Simulation summary

the aqueous oxidation of the Si-Si bond of SiH2(OH)-Si(SiH3)(GeH3)2 (a cluster model of SiGe) by peracetic acid, 3 further explicit waters, etchant at 1 mol/L, multistep oxidation / ωB97M-V/C-PCM//B3LYP-D4 (remark: this method missed its lab check) / Gibbs energy of the reactant complex relative to the separated reactants (25 °C) 39.1 kJ/mol / Gibbs energy of the first transition state relative to the separated reactants (Si-O forms and H transfer, 25 °C) 101.9 kJ/mol / Gibbs energy of the intermediate relative to the separated reactants (adduct, 25 °C) 78.5 kJ/mol / Gibbs energy of the second transition state relative to the separated reactants (Si-O forms, Si-Si breaks and O-O breaks, 25 °C) 89.0 kJ/mol / Gibbs energy of the product complex relative to the separated reactants (25 °C) -486.0 kJ/mol